Calculated properties

r2SCAN+U predicts that Na2UTaO6 in P4mm has a mean atomic volume of 14.1 Å3/atom.